Within r2SCAN, an O atom (bonded to 3 In and 1 Zn; to 2 In and 1 Zn without the defect; 3.15 Å from the defect) at interstitial H (charge -1; as H on metal; nearest metals In at 2.0 Å, In at 2.0 Å, Ga at 2.6 Å, Zn at 3.2 Å and In at 3.3 Å) in amorphous 2:3:1 indium-gallium-zinc oxide (remark: such values missed their lab check; a learned potential made the glass; usually not the lowest form at this charge) is found to have an electric quadrupole coupling constant C_Q of the O-17 nucleus of 2.77 MHz and an EFG tensor asymmetry of 0.54.
Within HSE06 on r2SCAN geometries, an O atom (bonded to 2 Ga; 3.40 Å from the defect) at an O vacancy holding one H (charge -1; as H on metal; the missing O was bonded to 3 Ga; nearest metals Ga at 1.9 Å, Ga at 2.2 Å, Ga at 2.5 Å, Ga at 2.5 Å and Ga at 2.9 Å) in amorphous ternary oxide containing indium and gallium in a mole ratio of 1 to 2 (remark: such values missed their lab check; a learned potential made the glass; metals trap two of the electrons, and in HSE06 such forms are almost never as stable as charge +1; includes a lasting rearrangement of the glass) is found to have an electric quadrupole coupling constant C_Q of the O-17 nucleus of -6.70 MHz.
Within HSE06 on r2SCAN geometries, an O atom (bonded to 2 In and 2 Ga; 2.59 Å from the defect) at an O vacancy (charge 0; the missing O was bonded to 1 In and 2 Ga; nearest metals In at 1.7 Å, Ga at 1.8 Å, Ga at 2.6 Å, Ga at 3.1 Å and In at 3.8 Å) in amorphous In-Ga-Zn oxide (In:Ga:Zn = 3:2:1) (remark: such values missed their lab check; a learned potential made the glass) is found to have an electric quadrupole coupling constant C_Q of the O-17 nucleus of -3.29 MHz.
An O atom (bonded to 2 Ga and 1 Zn; 2.06 Å from the defect) at interstitial H (charge +1; as a hydroxyl; nearest metals Ga at 2.4 Å, Zn at 2.5 Å, Ga at 3.0 Å, Ga at 3.1 Å and Ga at 3.2 Å) in amorphous ternary oxide containing gallium and zinc in a mole ratio of 5 to 1 was studied in LAK on r2SCAN geometries (remark: such values missed their lab check; a learned potential made the glass), where its electric quadrupole coupling constant C_Q of the O-17 nucleus equals 3.30 MHz.
Within HSE06 on r2SCAN geometries, an O atom (bonded to 1 In and 2 Ga; 3.07 Å from the defect) at interstitial H (charge +1; as a hydroxyl; nearest metals Ga at 2.4 Å, Ga at 2.5 Å, Ga at 2.6 Å, Ga at 3.0 Å and Ga at 3.4 Å) in amorphous ternary oxide containing indium and gallium in a mole ratio of 1 to 5 (remark: such values missed their lab check; a learned potential made the glass) is found to have an electric quadrupole coupling constant C_Q of the O-17 nucleus of 6.25 MHz.